Simulation summary

When the Ti-Au compound TiAu2 (I4/mmm, no. 139) is calculated with HSE06, the mean density of states in a window of roughly ±0.2 eV centred on EF is 0.314 states/eV per atom, the spin polarization around the Fermi energy is 32.54 % and the largest atomic spin magnetic moment is 0.667 μB.
We ran r²SCAN on BePbGe2P4 (I-4, no. 82) (same cell size and shape as BeCdGe2P4) and found that its mean density of states in a window of roughly ±0.2 eV centred on EF is 0.456 states/eV per atom.
We ran PBEsol on the Fe-Ir compound FeIr7 (Fm-3m, no. 225) (under 15 GPa pressure) (remark: not the ground state) and found that its mean density of states in a window of roughly ±0.2 eV centred on EF is 1.071 states/eV per atom, its spin polarization around the Fermi energy is 7.05 % and its largest atomic spin magnetic moment is 1.135 μB.
We ran mBEEF on ordered Sn0.4Ge0.2Si0.4 (R-3m, no. 166) (+0.8% biaxial strain parallel to (0001)) and found that its mean density of states in a window of roughly ±0.2 eV centred on EF is 0.069 states/eV per atom.
We ran PBEsol on Fr2CuBr5 (P4/mmm) and found that its mean density of states in a window of roughly ±0.2 eV centred on EF is 0.540 states/eV per atom, its arithmetic mean of the Voigt and Reuss shear moduli is 6.98 GPa, its Hill-averaged Young's modulus is 17.45 GPa, its c11 is 19.05 GPa, its c12 is 4.36 GPa and its c13 is 8.76 GPa.
We ran HSE06 on TiZrTa2Ge2 (titanium zirconium tantalum germanide) (I4mm, no. 107) and found that its mean density of states in a window of roughly ±0.2 eV centred on EF is 0.370 states/eV per atom.
When PtNiGe2Si2 (R-3m) (+2.4% uniaxial strain along [0001], other dimensions held) is calculated with r²SCAN, the mean density of states in a window of roughly ±0.2 eV centred on EF is 0.328 states/eV per atom, the strain-induced change in total energy is 4.658 meV/atom and the longitudinal stress in uniaxial tension (+) or compression (−) is 3.640 GPa.
When WO2 (tungsten oxide) (Fm-3m, no. 225) (under 10 GPa pressure) is calculated with mBEEF, the mean density of states in a window of roughly ±0.2 eV centred on EF is 1.455 states/eV per atom and the mean Fermi speed is 2.043 10⁵ m/s.
We ran rMS-RPBEl on the Y-In compound Y3In (P4/mmm, no. 123) and found that its mean density of states in a window of roughly ±0.2 eV centred on EF is 1.135 states/eV per atom and its mean Fermi speed is 2.266 10⁵ m/s.
We ran vdW-DF-cx on the Ti-Hf-Au compound TiHfAu (P-3m1, no. 164) and found that its mean density of states in a window of roughly ±0.2 eV centred on EF is 1.103 states/eV per atom.
We ran r²SCAN on the La-Zn compound LaZn4 (I4/mmm, no. 139) and found that its mean density of states in a window of roughly ±0.2 eV centred on EF is 0.311 states/eV per atom, its Drude plasma energy ħω_p averaged over directions is 4.921 eV, its intraband plasma energy for polarisation parallel to the basal plane is 4.519 eV, its Drude plasma frequency for light polarized along c is 5.641 eV, its orientationally averaged ρλ figure of merit is 16.56 10⁻¹⁶ Ω m² and its product of resistivity and electron mean free path in the ab plane is 19.68 10⁻¹⁶ Ω m².
We ran r²SCAN+rVV10 on the Pd-Au-Zn compound PdAu2Zn (I-4m2, no. 119) and found that its mean density of states in a window of roughly ±0.2 eV centred on EF is 0.235 states/eV per atom and its mean Fermi speed is 11.40 10⁵ m/s.